Simulation summary

| formula | space group | case | experiment | functional | remark | result |
|---|---|---|---|---|---|---|
| Al5P3As2 | #160 | As-site Sb (Sb_As) (site 1 of 2), sublattice concentration 1/6 | - | WC | doubtful: it includes the strain energy of another functional's geometry | energy of substitution 0.98 eV |
| InGa2AlO6 | #146 | - | - | PBEsol | - | shear modulus (VRH average) 89.71 GPa; Young's modulus (Voigt–Reuss–Hill average) 234.9 GPa; elastic constant C11 362.8 GPa; elastic constant C12 167.2 GPa; elastic constant C13 120.5 GPa; elastic constant C33 315.8 GPa |
| CSi2 | #156 | (11-20) facet, film 4.8 angstroms in thickness | - | Tersoff (force field) | - | E_surf 1.59 J m-2 |
| Ga8Se5S3 | #8 | atomically thin sheet, 2-layer slab | - | PBE+D3(BJ) | doubtful | IP 5.68 eV |
| hexagonal close-packed lead | - | (0001) facet, film 17.5 angstroms in thickness | Pb (Fm-3m): mean surface energy = 0.56 J/m² (generally measured just below the melting point) | PBEsol | - | E_surf 0.36 J m-2 |
| HfTiSi2 | #11 | (010) facet, film 3.7 angstroms in thickness | - | r²SCAN | - | workfunction 4.20 eV |
| InGaPAs | #160 | (11-20) facet, film 4.1 angstroms in thickness | - | LDA | - | electron affinity χ 3.78 eV |
| NaLiNb2O6 | #146 | - | - | PBEsol | - | mixing enthalpy with respect to R3c LiNbO3 and R3c NaNbO3 16.66 meV/atom |
| TbLaCo4 | #216 | neutral La on the Tb site (La_Tb), 24-atom host supercell, chemical potentials taken from the elemental phases | - | PBEsol | - | formation energy 0.49 eV |
| MoAlB | C2/c | Zn substituting for Al, 1 in 10 | - | r²SCAN | - | mean density of states in a window of roughly ±0.4 eV centred on E_F 0.203 states/eV per atom |
| Ga4P2AsSb | #160 | - | - | MACE-MPA-0 (machine-learned potential) | - | volume per atom 23.6 A^3/atom |
| RuIr | #123 | - | - | PBE | - | lattice constant a 2.710 Å; unit cell dimension c 3.845 Å; volumetric mass density 17.25 g/cm3; nearest-neighbor distance averaged over all atoms 2.710 Å; shortest nearest-neighbor distance 2.710 Å |
| ZrSnGe2O8 | #21 | - | - | PBEsol | - | electron effective mass m* 0.38 mₑ |
| CdHg7Zn2Te10 | #1 | - | - | mBJ | - | calculated band gap 0.56 eV |
| SrCa3Pb2Ti2O12 | #81 | - | - | PBEsol | - | calculated band gap 1.73 eV |
| Nb2Cr2CN | #99 | (110) facet, film 6.4 angstroms in thickness | - | r²SCAN | - | nearest-neighbor distance averaged over all atoms 2.036 Å; film thickness (nucleus to nucleus) 4.703 Å; shortest nearest-neighbor distance 1.969 Å |
| Mg2CdZn2O5 | #160 | neutral Cd on the Zn site (Cd_Zn) (site 1 of 2), 30-atom host supercell, chemical potentials taken from the elemental phases | - | PBE | - | formation energy 1.02 eV |
| ScGaAl6N8 | #12 | neutral N vacancy (V_N) (next to 4 Al, 1 Ga and 1 Sc), simulation box of 48 atoms | - | revTPSS | doubtful | total spin magnetic moment of the cell 1 μ_B |
| W4S7Se | #156 | neutral W vacancy (V_W) (site 1 of 4), simulation box of 48 atoms | - | PBE+D3(BJ) | doubtful | total spin magnetic moment of the cell 0.124 μ_B; largest atomic spin magnetic moment 0.015 μ_B |
| MgGeN2 | P3m1 | (11-20) surface, 9.6 Å film | - | HSE06 | - | electron affinity χ 3.65 eV |
| In2NP | #156 | - | - | PET-OMat-S (machine-learned potential) | - | volume per atom 21.0 A^3/atom |
| VMoN2 | #164 | neutral N self-interstitial (N_i), simulation box of 36 atoms | - | r²SCAN | - | maximum host-atom displacement 0.623 Å |
| RhCo | #187 | neutral Rh vacancy (V_Rh), in-plane strain: +2% biaxial, plane: (0001), cell size: 36 atoms, μ_Co at the Co-rich limit | - | PET-OMat-S (machine-learned potential) | - | formation energy 2.05 eV |
| Li4BaN2 | I41/amd | (110) surface, 6.8 Å film | - | PBE | - | E_surf 1.12 J m-2 |